Relaxed structures from a DFT study of these cases:
- an S vacancy with added 2 F near the interface of amorphous HfO2 on monolayer MoS2
- an S vacancy near the interface of amorphous HfO2 on monolayer MoS2

They can include metastable forms and reference structures, such as a clean host or a free molecule. Learned potentials proposed many of the starting structures, and made any amorphous part.

A periodic cell (F2H8Hf46Mo16O96S31, charge -1, net moment 1 μB), relaxed in r2SCAN+rVV10:
199
Lattice="12.6898 0 0 0 10.9897 0 0 0 19.6023" pbc="T T T"
S 4.268 1.382 1.405
S 2.617 4.129 1.397
S 5.913 4.143 1.378
S 1.077 6.854 1.416
S 4.259 6.867 1.427
S 2.671 9.63 1.403
S 1.096 1.33 1.479
S 7.462 1.346 1.463
S 10.633 1.37 1.548
S 9.062 4.1 1.498
S 12.196 4.087 1.481
S 7.473 6.882 1.451
S 10.621 6.857 1.464
S 5.884 9.631 1.457
S 9.038 9.649 1.512
S 12.189 9.638 1.454
Mo 4.274 3.278 2.848
Mo 2.705 0.432 2.988
Mo 5.842 0.449 2.984
Mo 1.111 3.174 3.028
Mo 7.436 3.192 3.007
Mo 2.673 5.942 2.97
Mo 12.215 5.94 3.013
Mo 5.868 5.952 2.97
Mo 9.029 5.951 3.025
Mo 1.101 8.677 2.966
Mo 4.266 8.707 2.969
Mo 7.432 8.694 3.025
Mo 10.634 8.687 3.019
Mo 12.228 0.436 3.073
Mo 9.019 0.462 3.075
Mo 10.631 3.208 3.081
F 4.304 1.17 4.201
S 2.749 4.085 4.523
S 5.805 4.093 4.51
S 4.27 6.865 4.521
S 2.675 9.576 4.514
S 1.171 1.347 4.588
S 7.373 1.379 4.587
S 10.62 1.363 4.638
S 9.002 4.124 4.597
S 12.243 4.129 4.6
S 1.127 6.856 4.55
S 7.421 6.858 4.564
S 10.623 6.852 4.572
S 5.822 9.627 4.564
S 9.027 9.574 4.568
S 12.24 9.561 4.563
F 3.317 0.369 6.196
H 9.016 10.098 6.689
H 11.277 7.528 6.964
H 9.044 3.424 7.162
O 11.945 10.682 7.211
O 12.11 2.564 7.306
O 12.166 7.574 7.336
O 2.722 2.54 7.425
H 6.301 5.446 7.446
O 9.197 10.771 7.355
Hf 10.763 1.196 7.523
O 6.788 6.286 7.54
O 1.527 4.857 7.628
O 3.667 6.519 7.703
O 5.399 3.877 7.831
O 8.973 2.806 7.91
O 1.965 9.748 7.944
O 4.397 9.732 7.895
Hf 3.184 0.607 8.11
O 5.262 1.094 8.253
Hf 3.58 4.565 8.271
O 11.027 4.995 8.324
Hf 1.022 2.946 8.404
Hf 0.059 9.343 8.375
O 7.624 8.957 8.494
Hf 0.093 5.893 8.566
Hf 3.301 8.188 8.623
Hf 6.669 2.591 8.661
Hf 6.038 10.203 8.86
O 1.307 7.549 9.076
O 1.133 1.101 9.162
O 7.579 0.673 9.264
Hf 7.256 7.006 9.268
O 10.539 0.714 9.426
O 9.18 6.444 9.445
O 10.762 8.84 9.423
Hf 9.163 10.047 9.408
O 7.543 4.429 9.569
Hf 9.665 4.405 9.626
O 5.379 8.037 9.602
O 2.941 3.213 9.751
O 0.561 4.318 9.894
O 3.232 0.145 10.249
O 3.813 5.493 10.199
O 0.474 9.764 10.341
O 6.026 2.541 10.531
O 12.247 6.577 10.495
O 11.186 3.192 10.586
O 3.11 8.28 10.748
O 5.868 10.565 10.794
O 8.502 8.543 10.87
O 8.635 2.657 11.006
Hf 10.276 7.362 10.953
Hf 1.297 0.557 11.095
O 6.577 6.211 11.139
Hf 0.921 8.008 11.169
Hf 10.402 1.556 11.312
Hf 4.686 6.96 11.276
O 8.964 10.929 11.322
Hf 7.189 1.058 11.416
O 10.313 5.342 11.393
Hf 3.069 4.019 11.538
Hf 6.932 4.154 11.57
Hf 12.26 4.691 11.657
Hf 4.082 10.189 11.806
O 1.573 5.383 12.005
O 1.862 2.292 12.124
O 11.702 8.307 12.148
O 12.14 0.771 12.18
O 5.01 4.21 12.367
O 2.109 10.247 12.449
O 5.269 8.603 12.492
Hf 8.341 9.304 12.77
O 4.582 0.612 13.042
O 6.956 2.414 13.044
O 9.361 7.399 13.008
O 1.591 7.879 13.022
O 8.282 4.674 13.053
O 3.833 6.512 13.136
O 7.202 10.873 13.175
O 9.894 1.7 13.296
O 12.369 3.578 13.39
O 10.031 9.845 13.54
O 2.874 4.01 13.743
O 12.261 6.158 13.651
Hf 1.868 6.075 13.994
Hf 11.277 0.366 14.114
Hf 1.399 2.586 14.138
Hf 11.143 7.951 14.068
O 6.109 5.967 14.23
Hf 8.62 3.007 14.289
Hf 5.089 7.745 14.32
Hf 5.957 0.891 14.419
Hf 8.139 6.29 14.399
O 7.265 8.325 14.393
Hf 1.682 9.462 14.359
Hf 4.735 4.474 14.48
O 12.34 9.598 14.561
O 1.802 0.537 14.669
O 3.622 9.092 14.838
O 10.078 6.164 15.147
O 4.877 2.502 15.154
Hf 11.649 4.778 15.173
O 1.018 4.573 15.332
O 12.534 1.749 15.355
O 1.428 7.544 15.37
O 7.6 1.785 15.54
O 10.269 3.265 15.475
O 7.896 4.527 15.521
O 3.524 5.859 15.488
O 5.78 10.315 15.65
O 10.281 0.533 15.802
O 10.015 8.708 15.874
O 2.345 2.589 16.119
O 12.074 6.544 16.42
O 5.325 7.819 16.355
O 7.936 6.943 16.481
O 5.372 4.509 16.619
Hf 7.155 8.905 16.557
O 1.72 9.677 16.644
Hf 1.357 0.716 16.716
Hf 3.972 9.516 16.835
Hf 11.306 2.089 17.035
Hf 4.311 2.448 17.106
Hf 10.259 7.11 17.109
O 11.916 4.086 17.165
Hf 0.909 7.735 17.242
O 8.162 10.525 17.157
O 3.418 0.527 17.305
Hf 1.31 3.986 17.292
Hf 7.282 5.076 17.329
Hf 10.346 10.185 17.338
O 12.154 0.128 17.428
Hf 7.819 1.55 17.501
Hf 3.885 5.999 17.455
O 1.716 5.927 17.849
O 3.146 7.925 17.803
O 5.876 1.55 17.932
O 11.703 8.468 17.925
O 0.629 2.217 18.017
O 3.339 4 18.05
O 7.883 3.434 18.149
O 5.736 9.465 18.117
O 9.818 1.285 18.182
O 9.259 5.645 18.217
O 9.068 8.512 18.256
O 5.762 6.144 18.495
H 5.921 10.351 18.468
H 9.64 4.851 18.61
H 5.932 6.976 18.951
H 8.959 8.367 19.2

A periodic cell (F2H8Hf46Mo16O96S31, charge -1, net moment 1 μB), relaxed in r2SCAN+rVV10:
199
Lattice="12.6898 0 0 0 10.9897 0 0 0 19.6023" pbc="T T T"
S 4.132 1.425 1.421
S 7.36 1.447 1.431
S 2.513 4.174 1.444
S 5.695 4.178 1.448
S 0.93 6.918 1.431
S 4.108 6.924 1.445
S 5.713 9.636 1.429
S 2.513 9.711 1.424
S 0.938 1.407 1.484
S 8.897 4.172 1.526
S 12.04 4.161 1.495
S 7.311 6.919 1.48
S 10.459 6.918 1.485
S 8.872 9.712 1.513
S 12.024 9.71 1.458
S 10.487 1.45 1.553
Mo 5.758 0.486 2.896
Mo 2.537 0.535 3.002
Mo 0.96 3.25 3.039
Mo 4.096 3.271 2.97
Mo 7.27 3.262 3.032
Mo 2.526 6.009 2.994
Mo 5.695 6.007 3.01
Mo 12.06 6.011 3.029
Mo 7.264 8.75 3.021
Mo 0.939 8.756 2.973
Mo 4.098 8.773 2.988
Mo 10.47 8.756 3.024
Mo 8.876 0.539 3.07
Mo 12.068 0.51 3.08
Mo 10.477 3.274 3.099
Mo 8.873 6.013 3.056
F 3.923 1.618 4.226
S 2.511 9.667 4.523
S 5.656 9.728 4.548
S 1.004 1.417 4.606
S 7.201 1.426 4.58
S 2.559 4.183 4.565
S 5.657 4.162 4.559
S 8.844 4.186 4.622
S 12.09 4.201 4.615
S 0.972 6.938 4.556
S 4.106 6.944 4.551
S 7.258 6.934 4.586
S 10.471 6.929 4.593
S 8.853 9.647 4.561
S 12.072 9.632 4.566
S 10.467 1.428 4.655
F 3.492 0.328 6.168
H 9.006 10.102 6.69
H 11.3 7.522 6.993
H 9.077 3.413 7.167
O 12.009 10.688 7.221
O 12.152 2.56 7.306
O 12.197 7.566 7.346
O 2.759 2.497 7.41
O 9.266 10.741 7.363
Hf 10.806 1.189 7.524
H 6.351 5.424 7.461
O 1.58 4.838 7.63
O 6.84 6.263 7.55
O 3.724 6.502 7.708
O 5.445 3.858 7.835
O 9.014 2.796 7.916
O 2.018 9.733 7.925
O 4.452 9.702 7.904
Hf 3.24 0.576 8.08
O 5.313 1.074 8.258
Hf 3.629 4.554 8.278
O 11.072 4.984 8.325
Hf 1.071 2.922 8.402
Hf 0.109 9.335 8.377
O 7.674 8.942 8.497
Hf 0.14 5.876 8.565
Hf 3.351 8.169 8.628
Hf 6.717 2.573 8.667
Hf 6.09 10.187 8.866
O 1.356 7.536 9.07
O 1.169 1.082 9.163
O 7.629 0.66 9.266
Hf 7.305 6.99 9.276
O 10.582 0.706 9.427
O 9.23 6.433 9.449
O 10.815 8.831 9.43
Hf 9.214 10.032 9.412
O 7.587 4.419 9.577
Hf 9.711 4.393 9.629
O 5.429 8.017 9.612
O 2.982 3.203 9.745
O 0.606 4.302 9.892
O 3.282 0.129 10.235
O 3.865 5.478 10.202
O 0.53 9.747 10.341
O 6.072 2.527 10.536
O 12.295 6.563 10.493
O 11.231 3.181 10.587
O 3.158 8.262 10.751
O 5.923 10.549 10.799
O 8.551 8.53 10.873
O 8.681 2.645 11.009
Hf 10.325 7.35 10.958
Hf 1.346 0.544 11.092
O 6.628 6.199 11.151
Hf 0.971 7.989 11.169
Hf 10.449 1.544 11.314
Hf 4.736 6.944 11.285
O 9.013 10.917 11.325
Hf 7.239 1.045 11.421
O 10.361 5.33 11.398
Hf 3.114 4.004 11.538
Hf 6.979 4.141 11.576
Hf 12.308 4.677 11.655
Hf 4.13 10.179 11.798
O 1.623 5.374 12.002
O 1.912 2.279 12.123
O 11.753 8.292 12.15
O 12.189 0.759 12.178
O 5.055 4.203 12.37
O 2.162 10.238 12.449
O 5.315 8.594 12.493
Hf 8.389 9.293 12.772
O 4.635 0.603 13.034
O 7.003 2.403 13.049
O 9.41 7.387 13.012
O 1.639 7.868 13.022
O 8.328 4.664 13.06
O 3.882 6.503 13.149
O 7.253 10.864 13.181
O 9.941 1.691 13.298
O 12.418 3.567 13.389
O 10.081 9.833 13.542
O 2.918 4 13.741
O 12.308 6.147 13.654
Hf 1.914 6.065 13.997
Hf 11.325 0.355 14.114
Hf 1.447 2.575 14.138
Hf 11.192 7.941 14.071
O 6.154 5.959 14.241
Hf 8.667 2.997 14.295
Hf 5.141 7.742 14.324
Hf 6.002 0.884 14.419
Hf 8.187 6.28 14.405
O 7.314 8.314 14.395
Hf 1.73 9.452 14.357
Hf 4.777 4.468 14.486
O 12.388 9.589 14.561
O 1.851 0.527 14.668
O 3.668 9.08 14.842
O 4.922 2.494 15.157
Hf 11.695 4.77 15.175
O 10.124 6.156 15.153
O 1.062 4.562 15.334
O 12.582 1.738 15.354
O 1.473 7.534 15.37
O 7.645 1.776 15.546
O 10.317 3.255 15.476
O 7.942 4.519 15.529
O 3.559 5.837 15.499
O 5.826 10.3 15.641
O 10.329 0.521 15.801
O 10.067 8.698 15.879
O 2.393 2.581 16.12
O 12.121 6.533 16.422
O 5.37 7.808 16.361
O 7.983 6.94 16.492
O 5.413 4.499 16.625
Hf 7.198 8.901 16.558
O 1.766 9.668 16.643
Hf 1.405 0.706 16.715
Hf 4.016 9.505 16.836
Hf 11.354 2.08 17.033
Hf 4.354 2.439 17.111
Hf 10.308 7.102 17.116
O 11.962 4.076 17.166
Hf 0.956 7.726 17.245
O 8.21 10.515 17.162
O 3.463 0.517 17.305
Hf 1.356 3.977 17.294
Hf 7.322 5.071 17.334
Hf 10.396 10.176 17.34
O 12.202 0.119 17.429
Hf 7.862 1.542 17.507
Hf 3.924 5.987 17.465
O 3.189 7.916 17.806
O 5.916 1.532 17.932
O 1.758 5.917 17.861
O 11.76 8.458 17.928
O 0.676 2.208 18.016
O 3.379 3.987 18.065
O 5.784 9.47 18.109
O 9.864 1.281 18.178
O 7.913 3.427 18.154
O 9.305 5.632 18.218
O 9.139 8.51 18.275
O 5.79 6.123 18.512
H 5.964 10.361 18.451
H 9.688 4.837 18.606
H 5.967 6.945 18.986
H 9.047 8.378 19.223

A periodic cell (F2H8Hf46Mo16O96S31, charge -1, net moment 1 μB), relaxed in r2SCAN+rVV10:
199
Lattice="12.6898 0 0 0 10.9897 0 0 0 19.6023" pbc="T T T"
S 11.183 1.412 1.439
S 0.097 4.153 1.446
S 11.189 6.867 1.422
S 0.135 9.626 1.431
S 1.673 1.403 1.487
S 9.563 4.12 1.481
S 1.712 6.904 1.499
S 7.962 6.879 1.514
S 9.593 9.649 1.458
S 7.923 1.376 1.595
S 3.279 4.154 1.592
S 6.392 4.163 1.58
S 4.843 6.96 1.645
S 3.301 9.682 1.566
S 6.417 9.724 1.673
S 4.902 1.388 1.792
Mo 0.057 0.47 2.998
Mo 9.635 0.491 3.014
Mo 11.19 3.25 3.012
Mo 0.087 5.981 3.009
Mo 9.602 5.97 3.008
Mo 11.216 8.712 2.964
Mo 3.131 0.498 3.129
Mo 1.607 3.231 3.062
Mo 8.02 3.247 3.105
Mo 3.236 6.006 3.125
Mo 6.442 5.973 3.146
Mo 1.689 8.73 3.058
Mo 8.045 8.689 3.075
Mo 4.867 3.314 3.187
Mo 4.849 8.758 3.203
Mo 6.529 0.456 3.374
F 4.115 1.752 4.418
S 11.184 6.899 4.524
S 0.071 9.625 4.548
S 9.678 9.616 4.54
S 1.509 1.396 4.609
S 11.187 1.406 4.559
S 0.047 4.176 4.591
S 9.644 4.174 4.601
S 1.621 6.913 4.629
S 8.082 6.869 4.637
S 8.242 1.442 4.663
S 6.476 4.137 4.736
S 3.193 4.201 4.676
S 4.835 6.883 4.71
S 6.543 9.493 4.735
S 3.214 9.676 4.698
F 5.897 0.89 5.28
H 8.896 10.073 6.671
H 11.216 7.457 6.916
H 8.911 3.406 7.143
O 2.378 2.058 7.252
O 9.051 10.747 7.34
O 11.801 10.66 7.255
O 11.937 2.58 7.367
H 6.201 5.453 7.38
O 12.058 7.525 7.381
Hf 10.611 1.183 7.511
O 6.62 6.317 7.532
O 1.471 4.766 7.616
O 3.535 6.623 7.617
O 5.217 3.887 7.785
O 4.201 9.794 7.834
O 8.837 2.819 7.915
O 1.803 9.778 7.974
Hf 3.477 4.727 8.244
Hf 2.994 0.525 8.319
O 5.041 1.098 8.298
Hf 0.921 2.855 8.355
O 10.916 4.991 8.357
Hf 12.561 9.301 8.409
O 7.458 8.967 8.485
Hf 6.471 2.589 8.628
Hf 12.686 5.828 8.573
Hf 3.153 8.215 8.639
Hf 5.876 10.218 8.833
O 1.196 7.51 9.078
O 7.396 0.674 9.231
O 0.92 1.109 9.306
Hf 7.092 7.033 9.255
O 10.354 0.723 9.414
O 9.006 6.428 9.427
O 10.602 8.847 9.418
Hf 8.993 10.052 9.397
O 2.874 3.203 9.582
O 7.364 4.408 9.551
Hf 9.497 4.394 9.607
O 5.187 8.07 9.576
O 0.498 4.265 9.925
O 3.576 5.569 10.138
O 3.053 0.183 10.325
O 0.336 9.703 10.37
O 5.85 2.539 10.508
O 12.079 6.548 10.451
O 11.022 3.191 10.581
O 2.954 8.296 10.777
O 5.686 10.569 10.771
Hf 10.104 7.352 10.943
O 8.335 8.538 10.854
O 8.459 2.653 11.003
O 6.394 6.222 11.095
Hf 1.06 0.52 11.198
Hf 0.771 7.932 11.186
Hf 10.208 1.562 11.308
Hf 4.51 6.956 11.305
O 8.773 10.932 11.305
Hf 7 1.066 11.412
Hf 2.809 4.014 11.426
O 10.146 5.336 11.384
Hf 6.732 4.161 11.543
Hf 12.087 4.679 11.641
Hf 3.929 10.177 11.846
O 1.395 5.462 11.97
O 1.675 2.309 12.093
O 11.532 8.264 12.136
O 11.938 0.758 12.2
O 4.762 4.273 12.257
O 5.137 8.598 12.487
O 1.97 10.246 12.499
Hf 8.151 9.298 12.764
O 6.747 2.437 13.027
O 8.087 4.682 13.025
O 9.175 7.395 12.993
O 1.402 7.896 13.047
O 4.43 0.604 13.056
O 3.648 6.561 13.148
O 7.032 10.886 13.177
O 9.704 1.697 13.291
O 12.204 3.588 13.373
O 9.847 9.837 13.523
O 2.671 4.038 13.677
O 12.089 6.16 13.659
Hf 1.682 6.083 13.999
Hf 11.074 0.363 14.143
Hf 1.219 2.604 14.144
Hf 10.954 7.948 14.068
O 5.918 5.964 14.185
Hf 8.431 3.021 14.274
Hf 4.928 7.762 14.342
Hf 5.793 0.884 14.45
Hf 4.534 4.479 14.434
Hf 7.953 6.29 14.39
O 7.088 8.323 14.4
Hf 1.504 9.462 14.393
O 12.152 9.595 14.557
O 1.605 0.548 14.67
O 3.456 9.104 14.854
O 4.679 2.507 15.113
O 9.894 6.174 15.136
Hf 11.463 4.786 15.178
O 12.339 1.766 15.347
O 0.834 4.573 15.331
O 1.259 7.543 15.391
O 7.423 1.791 15.529
O 10.082 3.276 15.456
O 7.705 4.53 15.499
O 3.335 5.837 15.474
O 5.61 10.305 15.68
O 10.077 0.541 15.815
O 9.814 8.719 15.879
O 2.154 2.603 16.108
O 11.882 6.564 16.415
O 5.149 7.803 16.371
O 7.749 6.923 16.47
O 5.185 4.505 16.575
Hf 6.986 8.887 16.616
Hf 1.177 0.727 16.72
O 1.541 9.685 16.655
Hf 3.805 9.523 16.865
Hf 11.118 2.093 17.042
Hf 4.131 2.478 17.083
Hf 10.062 7.121 17.11
O 11.724 4.095 17.162
O 7.977 10.535 17.157
O 3.244 0.541 17.29
Hf 1.117 3.993 17.303
Hf 7.104 5.064 17.326
Hf 0.718 7.744 17.256
O 11.97 0.127 17.402
Hf 3.7 5.998 17.446
Hf 10.153 10.193 17.371
Hf 7.643 1.553 17.5
O 1.516 5.938 17.843
O 2.964 7.921 17.802
O 5.699 1.601 17.902
O 11.486 8.481 17.933
O 0.436 2.216 18.01
O 3.14 4.013 18.036
O 7.761 3.435 18.119
O 9.647 1.268 18.196
O 9.067 5.664 18.22
O 8.812 8.51 18.243
O 5.557 9.418 18.169
O 5.564 6.046 18.504
H 5.755 10.243 18.635
H 9.442 4.898 18.672
H 5.691 6.729 19.176
H 8.675 8.326 19.18

A periodic cell (F2H8Hf46Mo16O96S31, charge -1, net moment 1 μB), relaxed in r2SCAN+rVV10:
199
Lattice="12.6898 0 0 0 10.9897 0 0 0 19.6023" pbc="T T T"
S 7.761 6.9 1.447
S 10.95 6.88 1.442
S 7.748 1.417 1.52
S 10.953 1.418 1.537
S 9.36 4.116 1.513
S 12.575 4.1 1.534
S 1.415 6.863 1.478
S 4.552 6.897 1.523
S 2.987 9.631 1.495
S 6.142 9.684 1.538
S 9.359 9.714 1.476
S 12.53 9.68 1.458
S 1.446 1.39 1.56
S 6.124 4.131 1.607
S 3.061 4.102 1.658
S 4.585 1.481 1.769
Mo 9.357 5.989 3.007
Mo 12.519 5.968 3.034
Mo 1.385 8.694 3.024
Mo 7.776 8.726 3.005
Mo 10.948 8.732 2.987
Mo 2.938 0.371 3.124
Mo 6.26 0.487 3.13
Mo 9.339 0.527 3.074
Mo 12.527 0.484 3.087
Mo 10.953 3.242 3.089
Mo 7.782 3.253 3.104
Mo 2.981 6.002 3.1
Mo 6.203 6.035 3.055
Mo 4.549 8.697 3.068
Mo 1.429 3.212 3.166
Mo 4.625 3.347 3.352
F 4.544 0.558 4.388
S 10.921 6.91 4.547
S 9.363 9.621 4.538
S 10.917 1.4 4.643
S 9.378 4.197 4.625
S 1.366 6.903 4.614
S 4.602 6.91 4.636
S 7.812 6.939 4.576
S 2.921 9.518 4.632
S 6.232 9.581 4.61
S 12.506 9.605 4.573
S 1.412 1.351 4.681
S 7.768 1.445 4.696
S 12.506 4.18 4.652
S 2.924 4.28 4.73
S 6.329 4.337 4.674
F 4.716 2.529 5.176
H 8.98 10.101 6.664
H 11.282 7.455 6.897
H 8.974 3.407 7.145
O 2.453 2.073 7.26
O 11.869 10.671 7.266
O 9.118 10.766 7.349
O 12.013 2.584 7.36
H 6.257 5.446 7.41
O 12.124 7.526 7.366
Hf 10.681 1.195 7.52
O 6.684 6.312 7.539
O 1.535 4.77 7.621
O 3.598 6.62 7.631
O 5.299 3.906 7.823
O 4.272 9.799 7.821
O 8.903 2.822 7.92
O 1.871 9.79 7.969
Hf 3.068 0.532 8.311
O 5.132 1.096 8.268
Hf 3.546 4.722 8.258
Hf 0.988 2.861 8.36
O 10.981 4.993 8.351
Hf 12.627 9.301 8.405
O 7.528 8.969 8.482
Hf 6.551 2.595 8.64
Hf 0.061 5.833 8.567
Hf 3.218 8.225 8.632
Hf 5.945 10.212 8.838
O 1.261 7.519 9.069
O 7.467 0.669 9.242
O 0.991 1.112 9.305
Hf 7.167 7.034 9.257
O 10.422 0.723 9.427
O 9.08 6.434 9.426
O 10.675 8.849 9.415
Hf 9.065 10.057 9.398
O 2.94 3.203 9.594
O 7.443 4.414 9.563
Hf 9.572 4.399 9.61
O 5.259 8.08 9.571
O 0.555 4.269 9.918
O 3.655 5.56 10.151
O 3.13 0.187 10.318
O 0.406 9.708 10.365
O 5.922 2.538 10.514
O 12.155 6.552 10.451
O 11.091 3.193 10.584
O 3.023 8.3 10.765
O 5.755 10.572 10.774
Hf 10.179 7.355 10.941
O 8.407 8.538 10.853
O 8.527 2.65 11.007
O 6.462 6.225 11.098
Hf 1.133 0.524 11.194
Hf 0.842 7.94 11.18
Hf 10.279 1.564 11.312
Hf 4.58 6.969 11.295
O 8.845 10.929 11.312
Hf 7.073 1.063 11.418
Hf 2.899 4.008 11.44
O 10.221 5.341 11.383
Hf 6.81 4.161 11.551
Hf 12.164 4.681 11.641
Hf 4.002 10.187 11.849
O 1.474 5.446 11.972
O 1.754 2.306 12.096
O 11.608 8.268 12.135
O 12.014 0.76 12.2
O 4.846 4.255 12.273
O 5.204 8.604 12.485
O 2.041 10.245 12.492
Hf 8.231 9.299 12.763
O 6.827 2.433 13.036
O 8.169 4.678 13.027
O 9.253 7.396 12.991
O 1.481 7.892 13.04
O 4.506 0.616 13.054
O 3.726 6.555 13.139
O 7.105 10.882 13.179
O 9.78 1.694 13.296
O 12.28 3.584 13.372
O 9.926 9.835 13.523
O 2.753 4.032 13.684
O 12.167 6.157 13.651
Hf 1.763 6.08 13.994
Hf 11.153 0.361 14.14
Hf 1.297 2.601 14.143
Hf 11.033 7.945 14.066
O 5.998 5.958 14.185
Hf 8.509 3.016 14.282
Hf 5.003 7.754 14.334
Hf 4.615 4.472 14.441
Hf 8.032 6.288 14.388
O 7.164 8.32 14.392
Hf 1.58 9.459 14.387
Hf 5.872 0.888 14.451
O 12.23 9.592 14.555
O 1.685 0.546 14.668
O 3.534 9.103 14.842
O 4.759 2.505 15.127
O 9.973 6.171 15.132
Hf 11.543 4.784 15.173
O 12.419 1.764 15.346
O 0.914 4.571 15.326
O 1.341 7.541 15.383
O 7.5 1.791 15.542
O 10.162 3.274 15.459
O 7.784 4.529 15.5
O 3.417 5.837 15.473
O 5.686 10.304 15.671
O 10.158 0.538 15.812
O 9.895 8.716 15.876
O 2.236 2.602 16.109
O 11.964 6.564 16.404
O 5.226 7.801 16.358
O 7.831 6.926 16.466
O 5.265 4.504 16.587
Hf 7.066 8.889 16.596
O 1.618 9.682 16.647
Hf 1.255 0.725 16.718
Hf 3.881 9.522 16.851
Hf 11.198 2.094 17.039
Hf 4.209 2.473 17.096
Hf 10.146 7.118 17.107
O 11.806 4.096 17.158
Hf 0.8 7.741 17.25
O 8.055 10.532 17.156
O 3.32 0.536 17.289
Hf 1.2 3.992 17.297
Hf 7.185 5.067 17.324
O 12.049 0.126 17.402
Hf 3.785 5.999 17.447
Hf 10.232 10.192 17.364
Hf 7.716 1.551 17.517
O 1.599 5.935 17.838
O 3.044 7.921 17.793
O 5.771 1.588 17.914
O 11.573 8.475 17.928
O 0.514 2.218 18.007
O 3.222 4.013 18.046
O 7.82 3.436 18.131
O 5.635 9.409 18.141
O 9.725 1.271 18.19
O 9.15 5.657 18.212
O 8.908 8.507 18.239
O 5.661 6.077 18.492
H 5.836 10.225 18.619
H 9.522 4.89 18.666
H 5.817 6.822 19.087
H 8.767 8.342 19.178
